First-principles data

crystal  symmetry  system  method  mean radial shift ⟨Δr⟩ of the defect's first neighbours (negative if inward) [Å]  max. displacement of host atoms [Å]
BeMgO2  P3m1  neutral O vacancy (next to 3 Be and 1 Mg), 36-atom cell  GGA-PBE  0.133  0.274
trigonal Mg3Zn5O8  No. 156  neutral antisite Zn on the Mg sublattice (site 2 of 3), 48 atoms per supercell  GGA-PBEsol  0.013  0.043